Computed values

K4OBr2 (I4/mmm, tetragonal), +3% uniaxial strain along [110], other dimensions held / DFT (r2SCAN) / average nearest-neighbor distance 2.795 Å / distance from bromine to the closest atom in its first coordination shell 3.344 Å / largest Br–ligand distance in the first coordination shell 3.753 Å
Zr3PO (R-3, rhombohedral) / DFT (r2SCAN) / density of states within about 0.2 eV of the Fermi energy 0.360 states/eV per atom